{"compound": "AgHfCl6", "space_group": "C2/m", "method": "r2SCAN+rVV10", "effective mass of electrons [m_e]": 11.00}
{"compound": "Na2PaS6Sm2", "space_group": "C2/m, No. 12", "method": "r2SCAN+rVV10", "effective mass of electrons [m_e]": 0.93}
{"compound": "I2Mn", "space_group": "P-3m1, No. 164", "method": "r2SCAN+U+rVV10", "effective mass of electrons [m_e]": 1.20}
{"compound": "C10H3Br2Cl2IN2", "space_group": "P1, No. 1", "method": "r2SCAN+rVV10", "effective mass of electrons [m_e]": 13.00}
{"compound": "RbK3Mn2F12", "space_group": "P-4m2", "method": "r2SCAN+U", "effective mass of electrons [m_e]": 5.90}
{"compound": "MnVP2O7", "space_group": "C2", "method": "r2SCAN+U", "effective mass of electrons [m_e]": 0.50}
{"compound": "Cl2F2HgK2", "space_group": "Pbam, No. 55", "method": "r2SCAN", "effective mass of electrons [m_e]": 0.61}
{"compound": "CHfKO7P", "space_group": "P21, No. 4", "method": "r2SCAN", "effective mass of electrons [m_e]": 5.80}